trigonal Ga2InPSb2 (P3m1, No. 156), (11-20)-oriented surface, thickness t = 6.5 Å by PBE → electron affinity 4.5 eV